Calculated properties

## SiH2Cl2* → SiHCl2* + H* over Si-terminated tetragonal WSi2(112) in the presence of 9.6 CO per nm², in-plane cell area 1.24 nm²
harmonic transition-state theory on RPBE//rev-vdW-DF2 results
remark: the layer has a lower arrangement that the search missed; the surface itself rearranges; counts from the reactant's rearranged layer; the top may be too high, as its layer is in a higher form than the reactant's; the search may have missed a lower arrangement of the layer; may include a further rebuilding of the surface; the layer is metastable; only an estimate, as no saddle converged
log10 of the unblocked reaction probability per gas-surface encounter at 300 °C (no blocking by the layer): -28.1

## amorphous In-Ga-Zn oxide (In:Ga:Zn = 2:3:1), O atom (bonded to 2 In and 1 Ga; 3.30 Å from the defect) at an O vacancy holding one H (charge -1; as H on metal; the missing O was bonded to 3 In and 1 Ga; nearest metals Ga at 2.0 Å, In at 2.3 Å, In at 2.3 Å, In at 2.4 Å and Ga at 2.8 Å)
HSE06 on r2SCAN geometries results
remark: such values missed their lab check; a learned potential made the glass; it may ionize in a larger cell; metals trap two of the electrons, and in HSE06 such forms are almost never as stable as charge +1; includes a lasting rearrangement of the glass
C_Q(¹⁷O): 5.49 MHz

## reaction HfCp(NH)* → Hf(NH)* + (Cp)* on Hf/N-terminated HfN(100)
harmonic transition-state theory on optB88-vdW//rev-vdW-DF2 results
remark: the same calculation in rev-vdW-DF2 missed its lab check on barriers
lg(k_fwd/s⁻¹) at 200 °C: -2.5
lg(k_fwd/s⁻¹) at 300 °C: 0.2
lg(k_fwd/s⁻¹) at 400 °C: 2.1
log₁₀(k_−1/s⁻¹), reverse step, per site with θ = 1 for each reacting adsorbate, T = 300 °C: 7.2

## the aqueous cleavage of the Si-N bond of Si(OH)3-NHSi(OH)3 (a cluster model of silicon nitride) by water (helped by NH3), 3 further explicit waters, etchant at 1 mol/L, associative path
ωB97M-V/C-PCM//B3LYP-D4 results
remark: this method missed its lab check
relative Gibbs energy of the pre-reactive complex (25 °C, separated reactants as zero): 12.8 kJ mol⁻¹
Gibbs free energy of the first transition state (Si-O bond formation and H transfer) relative to the separated reactants at 25 °C: 60.8 kJ mol⁻¹
ΔG of the first intermediate (adduct) vs. separated reactants at 25 °C: 43.0 kJ mol⁻¹
Gibbs free energy of the second transition state (H transfer) relative to the separated reactants at 25 °C: 67.6 kJ mol⁻¹
second-intermediate free energy referenced to the free reactants (adduct, 25 °C): 28.2 kJ mol⁻¹
ΔG(separated reactants → Si-N cleavage TS3) at 25 °C: 29.0 kJ mol⁻¹

## amorphous In-Zn oxide (In:Zn = 1:1), O atom (bonded to 4 In at 2.11 to 2.27 Å), defect-free, quenched sample 7
r2SCAN results
remark: such values missed their lab check; a learned potential made the glass; the sign means little, as η is near 1
C_Q(¹⁷O): 1.52 MHz
EFG tensor asymmetry: 0.98

## amorphous 1:1:4 indium-gallium-zinc oxide, Zn atom (neighbours O at 1.93, 1.96 and 2.01 Å; H at 1.75 Å; nearest metal Ga at 2.94 Å; 1.75 Å from the defect) at an O vacancy holding one H (charge 0; as H on metal; the missing O was bonded to 1 Ga and 2 Zn; nearest metals Ga at 1.9 Å, Zn at 2.0 Å, Zn at 2.3 Å, In at 2.8 Å and Zn at 3.5 Å)
HSE06 on r2SCAN geometries results
remark: a learned potential made the glass; it may ionize in a larger cell; this form is never the stable one in HSE06
s-orbital spin population in the atom's PAW sphere: 0.002 electrons
atomic p spin population (PAW sphere): 0.002 electrons
on-site d spin population (PAW sphere): 0.002 electrons

## hydroxylated monoclinic ZrO2(001), with 7.5 bridging OH per nm², surface Zr atom (bonded to 7 O, and to N of the adsorbate; 1.4 Å below the adsorbate-free surface's top heavy atom) beside the adsorbed product of the step O-H* + Ta(NMe2)5 → O-Ta(NMe2)4* + HNMe2, coverage 0.93 per nm²
r2SCAN+rVV10 results
remark: the product may have lower forms
min. Zr-O bond distance: 2.03 Å
maximum Zr–O bond length: 2.35 Å
interatomic distance of the Zr-N bond (substrate to adsorbate): 2.66 Å

## regular Si atom (as a self-trapping site) near the interface of HfO2/SiO2 on Si(110), interface 1: SiO2/top Si(110) face, depth into amorphous SiO2: 2.4 Å, site coordination: 4 O
r2SCAN results
remark: one site in one model; shallow levels aren't counted
stable charge state throughout the Si band gap: 0.00 e